formula; theory; remark; harmonic free energy of adsorption at 10 Pa (200 °C) [eV]; harmonic free energy of adsorption at 10 Pa (300 °C) [eV]; harmonic free energy of adsorption at 10 Pa (400 °C) [eV]
H₂ adsorbed on the Mo (110) facet; rev-vdW-DF2; this method missed its lab check on binding energies; 0.54; 0.73; 0.92
CO adsorbed on Ni-terminated δ-Ni2Si(100) (axes b < a < c); rev-vdW-DF2; this method missed its lab check on binding energies; -0.70; -0.48; -0.25
CH₂CHOH adsorbed on the Rh (111) facet; r²SCAN+rVV10//rev-vdW-DF2; "the same calculation in rev-vdW-DF2 missed its lab check on binding energies; the slab's lower magnetic state isn't used"; -0.29; -0.01; 0.26
adsorbed SiCl₂ on Si–Ti-terminated C54-TiSi₂(131) (lattice constants ordered a < b < c); r²SCAN+rVV10//rev-vdW-DF2; "the same calculation in rev-vdW-DF2 missed its lab check on binding energies; some starts fell apart, so it may be short-lived"; -2.52; -2.26; -2.00
Al(CH₃CH(CH₂)CH₃)2I* on Al-terminated Al₃Ta(110); rev-vdW-DF2; "this method missed its lab check on binding energies; some starts fell apart, so it may be short-lived"; -0.19; 0.11; 0.42
AlCpCl2 adsorbed on Al-terminated RuAl(100); optB88-vdW//rev-vdW-DF2; the same calculation in rev-vdW-DF2 missed its lab check on binding energies; -1.21; -0.93; -0.65
adsorbed atomic F on Si-terminated IrSi(011) (cell with b < a < c); rev-vdW-DF2; this method missed its lab check on binding energies; -4.49; -4.28; -4.07
Al(CH₃CH(CH₂)CH₃)3(ads) on Al₃Sc(111) terminated by a mixed Al/Sc layer; rev-vdW-DF2; this method missed its lab check on binding energies; -0.11; 0.20; 0.50
AlHI₂ on Al-terminated Al₃Ti(110); optB88-vdW//rev-vdW-DF2; the same calculation in rev-vdW-DF2 missed its lab check on binding energies; -0.90; -0.63; -0.36
CH₃OH on Si-terminated Mo₃Si(110); rev-vdW-DF2; this method missed its lab check on binding energies; 0.48; 0.72; 0.95
CH₃CHCH₂ adsorbed on the Al/Rh-terminated RhAl(110) surface; rev-vdW-DF2; this method missed its lab check on binding energies; 0.26; 0.52; 0.77
SiHCl3 adsorbed on Co(0001); rev-vdW-DF2; "this method missed its lab check on binding energies; some starts fell apart, so it may be short-lived"; 0.77; 1.01; 1.24